Simulation summary

Crystal; Symmetry; System; Theory; Remark; Result; observed
Sr2AgGa; Fm-3m, No. 225; -; r2SCAN; -; "calculated density 4.974 g/cm^3; mean nearest-neighbor separation 3.370 angstrom; cell length a 7.782 angstrom; average nearest-neighbor distance at the 8-coordinate Ga site 3.370 angstrom"; -
RhIn2; P4/mmm, No. 123; -; r2SCAN; -; "calculated density 8.688 g/cm^3; mean nearest-neighbor separation 2.746 angstrom; cell length a 4.591 angstrom; unit cell dimension c 3.016 angstrom; average nearest-neighbor distance at the 10-coordinate Rh site 2.800 angstrom"; -
KLiCdS2; P2/c, No. 13; -; r2SCAN; -; "calculated density 2.820 g/cm^3; mean nearest-neighbor separation 2.498 angstrom; cell length a 7.209 angstrom; unit cell dimension c 6.647 angstrom; β (conventional cell) 104.5 °"; -
Zr4CN3; P-3m1, No. 164; -; r2SCAN; -; "calculated density 7.058 g/cm^3; mean nearest-neighbor separation 2.293 angstrom; cell length a 3.210 angstrom; unit cell dimension c 11.04 angstrom; average nearest-neighbor distance at the 6-coordinate Zr site 2.311 angstrom"; -
CsTlPdS2; Cm, No. 8; -; HSE06; -; "calculated density 5.928 g/cm^3; mean nearest-neighbor separation 2.722 angstrom; mean Tl–neighbor distance (17 nearest neighbors) 3.882 angstrom"; -
Au2In2B; Immm, No. 71; -; r2SCAN; -; "calculated density 10.86 g/cm^3; mean nearest-neighbor separation 2.490 angstrom; cell length a 2.967 angstrom; b-axis length 7.333 angstrom; unit cell dimension c 8.920 angstrom; average nearest-neighbor distance at the 2-coordinate Au site 2.172 angstrom"; -
Lu2TeS; R3m, No. 160; -; r2SCAN; -; "calculated density 9.198 g/cm^3; mean nearest-neighbor separation 2.755 angstrom; cell length a 3.913 angstrom; unit cell dimension c 20.81 angstrom; average nearest-neighbor distance at the 3-coordinate Lu site 2.676 angstrom"; -
Al3GaGeSb2Te; Cm; -; HSE06; -; "calculated density 4.396 g/cm^3; mean nearest-neighbor separation 2.545 angstrom; cell length a 8.604 angstrom; b-axis length 8.587 angstrom; unit cell dimension c 7.431 angstrom; β (conventional cell) 125.1 °"; -
H2InCl5; P1, No. 1; -; r2SCAN+D3(BJ); -; "calculated density 2.545 g/cm^3; mean nearest-neighbor separation 1.769 angstrom; cell length a 5.180 angstrom; b-axis length 6.489 angstrom; unit cell dimension c 6.686 angstrom; average nearest-neighbor distance at the 4-coordinate In site 2.401 angstrom"; -
HfZrTiTe6; P312; -; r2SCAN+D3(BJ); -; "calculated density 6.770 g/cm^3; mean nearest-neighbor separation 2.817 angstrom; cell length a 6.783 angstrom; unit cell dimension c 6.668 angstrom; average nearest-neighbor distance at the 3-coordinate Te site 2.850 angstrom"; -
NiAgIn4; P4/mmm, No. 123; -; r2SCAN; -; "calculated density 8.027 g/cm^3; mean nearest-neighbor separation 2.708 angstrom; cell length a 4.443 angstrom; unit cell dimension c 6.559 angstrom; average nearest-neighbor distance at the 8-coordinate Ag site 2.846 angstrom"; -
CaSnTe2; R-3m, No. 166; -; r2SCAN; -; "calculated density 5.211 g/cm^3; mean nearest-neighbor separation 3.204 angstrom; cell length a 4.521 angstrom; unit cell dimension c 22.36 angstrom; average nearest-neighbor distance at the 6-coordinate Ca site 3.202 angstrom"; -
Ga2Al5Sb7; R3m; -; r2SCAN; -; "calculated density 4.562 g/cm^3; mean nearest-neighbor separation 2.667 angstrom; cell length a 4.362 angstrom; unit cell dimension c 74.68 angstrom; average nearest-neighbor distance at the 4-coordinate Sb site 2.670 angstrom"; -
Mo4GaC2As; P-6m2, No. 187; -; r2SCAN; -; "calculated density 8.584 g/cm^3; mean nearest-neighbor separation 2.270 angstrom; cell length a 3.138 angstrom; unit cell dimension c 12.54 angstrom; average nearest-neighbor distance at the 3-coordinate Mo site 2.125 angstrom"; -
AuZn2Ga; R3m, No. 160; -; r2SCAN; -; "calculated density 9.507 g/cm^3; mean nearest-neighbor separation 2.556 angstrom; cell length a 4.283 angstrom; unit cell dimension c 13.11 angstrom; mean distance between the Zn site and its first-shell neighbors 2.805 angstrom"; -
Hf2Ti2Se5S3; P1, No. 1; -; r2SCAN+rVV10; -; "calculated density 5.744 g/cm^3; mean nearest-neighbor separation 2.510 angstrom; cell length a 6.236 angstrom; b-axis length 7.040 angstrom; unit cell dimension c 7.071 angstrom; mean S–neighbor distance (3 nearest neighbors) 2.482 angstrom"; -
Cd5HgZn2Te8; P3m1; -; r2SCAN; -; "calculated density 5.909 g/cm^3; mean nearest-neighbor separation 2.774 angstrom; cell length a 4.547 angstrom; unit cell dimension c 30.04 angstrom; average nearest-neighbor distance at the 4-coordinate Te site 2.797 angstrom"; -
Hg3Zn3S4Se2; P3m1; -; r2SCAN; -; "calculated density 6.312 g/cm^3; mean nearest-neighbor separation 2.436 angstrom; cell length a 4.046 angstrom; average nearest-neighbor distance at the 4-coordinate Hg site 2.551 angstrom"; -
LuGeBi; Cmcm, No. 63; -; PBEsol; -; "calculated density 10.65 g/cm^3; mean nearest-neighbor separation 2.919 angstrom; cell length a 4.403 angstrom; b-axis length 15.66 angstrom; unit cell dimension c 4.128 angstrom; average nearest-neighbor distance at the 12-coordinate Lu site 3.230 angstrom"; -
Sc3Zn2Cd; P4/mmm, No. 123; -; r2SCAN; -; "calculated density 5.348 g/cm^3; mean nearest-neighbor separation 2.913 angstrom; cell length a 3.357 angstrom; unit cell dimension c 10.42 angstrom; average nearest-neighbor distance at the 14-coordinate Cd site 3.218 angstrom"; -
TaTiRh4Al6; I4/mmm; -; r2SCAN; -; "calculated density 7.805 g/cm^3; mean nearest-neighbor separation 2.607 angstrom; cell length a 4.150 angstrom; unit cell dimension c 19.82 angstrom; mean Ti–neighbor distance (12 nearest neighbors) 2.866 angstrom; mean Ta–neighbor distance (12 nearest neighbors) 2.866 angstrom"; -
AgZnSH; R-3m, No. 166; -; r2SCAN; -; "calculated density 5.537 g/cm^3; mean nearest-neighbor separation 2.046 angstrom; cell length a 3.651 angstrom; unit cell dimension c 32.16 angstrom; average nearest-neighbor distance at the 6-coordinate Ag site 2.540 angstrom"; -
TiCo5; P-62m; -; r2SCAN; doubtful; "calculated density 8.367 g/cm^3; mean nearest-neighbor separation 2.477 angstrom; cell length a 4.407 angstrom; unit cell dimension c 4.041 angstrom; average nearest-neighbor distance at the 12-coordinate Ti site 2.553 angstrom"; -
SrMn2P2; P-3m1; -; PBEsol; -; "calculated density 4.974 g/cm^3; mean nearest-neighbor separation 2.382 angstrom; cell length a 3.767 angstrom; unit cell dimension c 7.046 angstrom; average nearest-neighbor distance at the 6-coordinate Sr site 3.009 angstrom"; -
NbW4VC6; P-6m2, No. 187; -; r2SCAN; -; "calculated density 12.64 g/cm^3; mean nearest-neighbor separation 2.182 angstrom; cell length a 2.925 angstrom; unit cell dimension c 16.87 angstrom; average nearest-neighbor distance at the 6-coordinate V site 2.156 angstrom"; -
Nb2VWAl2; C2/m, No. 12; -; r2SCAN; -; "calculated density 8.195 g/cm^3; mean nearest-neighbor separation 2.683 angstrom; mean V–neighbor distance (6 nearest neighbors) 2.549 angstrom; mean W–neighbor distance (6 nearest neighbors) 2.572 angstrom"; -
Ba2SrIn4O9; R32, No. 155; -; r2SCAN; -; "calculated density 6.603 g/cm^3; mean nearest-neighbor separation 2.242 angstrom; cell length a 5.872 angstrom; unit cell dimension c 24.39 angstrom; mean Sr–neighbor distance (3 nearest neighbors) 2.481 angstrom"; -
Rb2TlInTe2; Pm, No. 6; -; r2SCAN; -; "calculated density 4.874 g/cm^3; mean nearest-neighbor separation 3.268 angstrom; cell length a 6.443 angstrom; b-axis length 4.774 angstrom; unit cell dimension c 16.51 angstrom; β (conventional cell) 90.02 °"; -
TaNiSi; F-43m, No. 216; -2% (001) biaxial strain; r2SCAN; -; "calculated density 10.16 g/cm^3; mean nearest-neighbor separation 2.423 angstrom; shortest Ni–neighbor distance in the first coordination shell 2.423 angstrom; maximum first-shell bond length around nickel 2.423 angstrom; strain along the (001) plane normal 2.123 %"; -
HgSc2Se4; P-42m, No. 111; -; HSE06; -; "calculated density 4.801 g/cm^3; mean nearest-neighbor separation 2.591 angstrom; cell length a 5.963 angstrom; unit cell dimension c 5.898 angstrom; average nearest-neighbor distance at the 4-coordinate Sc site 2.577 angstrom"; -
strontium metaplumbate (SrPbO3); C2/m, No. 12; -; HSE06; -; "calculated density 6.979 g/cm^3; mean nearest-neighbor separation 2.178 angstrom; cell length a 12.39 angstrom; b-axis length 3.936 angstrom; unit cell dimension c 6.706 angstrom; β (conventional cell) 94.28 °"; SrPbO3 (orthorhombic distorted perovskite, Pnma): density = 7.79 g/cm³
Mn2Pb; P63/mmc, No. 194; -; PBEsol; -; "calculated density 10.73 g/cm^3; mean nearest-neighbor separation 2.664 angstrom; cell length a 4.538 angstrom; unit cell dimension c 5.501 angstrom; mean Mn–neighbor distance (11 nearest neighbors) 2.875 angstrom"; -